Calculated properties

Within PBEsol+D3, AlAs3Ga5P3 (Cm) (remark: doubtful: it includes the strain energy of another functional's geometry) is found to have an enthalpy of mixing ΔH_mix from the R3m end members Al2PAs and Ga2PAs of 4.737 meV per atom.